RuPd$_{2}$Al$_{3}$ in P4/mmm; r²SCAN+rVV10; N(E) within ~0.4 eV of E$_{F}$ 0.280 states/eV per atom
Ti$_{2}$Pb in Cmcm; vdW-DF3-opt2; N(E) within ~0.4 eV of E$_{F}$ 1.077 states/eV per atom
Co2ZnSi in Cmmm; rMS-RPBEl; N(E) within ~0.4 eV of E$_{F}$ 0.487 states/eV per atom
Fe6Ni3SiGe2 in Imm2; vdW-DF2; N(E) within ~0.4 eV of E$_{F}$ 0.723 states/eV per atom; near-E$_{F}$ spin polarization -39.62 %; maximum local spin moment 2.706 μ_B
SrCaSb4 in P-1; PBEsol; N(E) within ~0.4 eV of E$_{F}$ 0.315 states/eV per atom
La$_{6}$Zr$_{3}$O$_{2}$ in I4/mmm; r²SCAN; N(E) within ~0.4 eV of E$_{F}$ 1.185 states/eV per atom
MgMnSi in P4/nmm; PBEsol; N(E) within ~0.4 eV of E$_{F}$ 0.549 states/eV per atom; near-E$_{F}$ spin polarization -9.44 %; maximum local spin moment 1.739 μ_B
La2CuZnN in P4/mmm; HSE06; N(E) within ~0.4 eV of E$_{F}$ 0.476 states/eV per atom; Hill-averaged shear modulus G$_{H}$ 44.75 GPa; modulus of elasticity (Hill average) 113.2 GPa; C11 144.5 GPa; C12 44.16 GPa; C13 50.35 GPa
Hf$_{2}$ZrTe$_{5}$Se in Cm; rVV10; N(E) within ~0.4 eV of E$_{F}$ 0.287 states/eV per atom
Ta5Ge in P2/m; HSE12s; N(E) within ~0.4 eV of E$_{F}$ 0.590 states/eV per atom
L10 MnPd in P4/mmm; r²SCAN+SOC; N(E) within ~0.4 eV of E$_{F}$ 0.325 states/eV per atom; maximum local spin moment 4.135 μ_B; maximum magnitude of the site-projected orbital moment 0.005 μ_B; vs experiment: MnPd (CuAuI type, P4/mmm): ordered moment = 4.4 μB (for Mn, 298 K, neutron diffraction)
FeCoB in Ima2; HSEsol; N(E) within ~0.4 eV of E$_{F}$ 0.341 states/eV per atom; near-E$_{F}$ spin polarization -36.44 %; maximum local spin moment 3.073 μ_B; energy relative to the composition-weighted average of Fe$_{2}$B and Co$_{2}$B in their I4/mcm forms -39.85 meV atom⁻¹